SrSc2ZrO6 (Pmc21) by HSEsol -> calculated largest eigenvalue gap in the neighborhood of the Fermi level 5.185 eV, calculated E_gap (HOMO-LUMO) 5.185 eV